Simulation summary

Compound; Case; Functional; Remark; E_pot − E_pot(slab at rest, projectile at ∞) [eV]
Si(111), with one CH3 on each top Si atom; one impact of a neutral 25 eV Ar atom, incident along the normal, on a line that passes 1.03 Å from H 2.3 Å above the top and 1.30 Å from H 2.3 Å above the top, slab at 0 K, at the moment of the greatest force on the projectile; PBEsol on r²SCAN geometries; "not checked against measurements; one trajectory, not a mean"; 14.76
clean TiN(100); one impact of a neutral 50 eV Ar atom, incident at 55° from the normal, on a line that passes 1.89 Å from N at the top and 1.72 Å from Ti 0.2 Å below the top, slab at 0 K, at the moment of the greatest force on the projectile; r²SCAN+rVV10 on r²SCAN geometries; "not checked against measurements; one trajectory, not a mean"; 15.22